* trigonal Li7Y3Ag2P6 (P31m, no. 157): r2SCAN density 3.99 g/cm³, energy above competing phases 17 meV/atom, cohesive energy 3.78 eV/atom
* monoclinic ZrI3 (zirconium triiodide) (C2/c, no. 15): r²SCAN+D4 net moment 0.00 μB per atom